| formula | space group | case | functional | result |
|---|---|---|---|---|
| Pd3Te2 | Cmcm | (110) surface, 3.7 Å film | DFT-PBEsol | work function 4.60 eV |
| CrKTe$_2$ | R$\bar{3}$m, rhombohedral | - | rMS-RPBEl | volume 30.6 Å³ per atom |
| Cd2HgZn3Se6 | P3m1 | Sb substituting for Cd (site 2 of 2), 25% Sb | DFT-PBEsol | calculated gap between filled and empty levels 0.000 eV |
| ZrW$_2$O$_8$ (zirconium tungstate) | Pmn2$_1$, orthorhombic | neutral W-on-Zr antisite defect, 44-atom supercell, referenced to the pure elements | DFT-PBEsol | defect formation energy 5.61 eV |
| IrGe$_2$ | Fm$\bar{3}$m, cubic | Ga on the Ge site, site fraction 1/16 | DFT-HSE06 | density of states within about 0.4 eV of the Fermi level 0.374 states/eV per atom |
| Nb$_2$TiPtS$_8$ | P3m1, trigonal | W on the Nb site (site 2 of 2), site fraction 1/8 | r2SCAN+D3(BJ) | substitution energy 1.89 eV |
| β-lead(IV) oxide | - | (100) facet, thickness t = 7.5 Å | DFT-PBEsol | electron affinity 7.08 eV |
| RhRuSr$_2$O$_6$ | R$\bar{3}$, rhombohedral | - | r2SCAN+D3(BJ)-ATM | largest spin moment on one atom 1.610 μB |
| Cr$_3$Nb$_2$Si | P6$_3$/mmc, hexagonal | - | DFT-r2SCAN | lattice constant a 4.831 Å; lattice constant c 8.121 Å |
| La$_4$N$_2$O | R$\bar{3}$m, rhombohedral | (11$\bar{2}$0) facet, thickness t = 5.4 Å | DFT-HSE06 | density of states within about 0.2 eV of the Fermi level 0.549 states/eV per atom |
| Bi$_2$Sn$_4$P | R$\bar{3}$m, rhombohedral | neutral Sn interstitial, 28 atoms/cell | vdW-DF-C09 | density of states within about 0.4 eV of the Fermi level 0.405 states/eV per atom |
| ZnAuLa$_2$Si$_2$ | P$\bar{6}$m2, hexagonal | (11$\bar{2}$0) facet, thickness t = 6.4 Å | r2SCAN+SOC | work function 3.71 eV |